DFT results

Br4CrK2 [Cmce] by r²SCAN+rVV10 fit to orders, Monte Carlo => TC (energy-mapping method) 288 K
Ac2CoMnO6 [Fm-3m] by r²SCAN+U fit to orders, Monte Carlo => TC (energy-mapping method) 351 K